Computed values

With r²SCAN, we obtain for a neutral Si-on-Ti antisite (site 3 of 3) in NbTi3Si3Ge (space group Pm) (32-atom cell) a density of electronic states g(E) within roughly 0.4 eV on either side of the Fermi level of 0.488 states/eV per atom.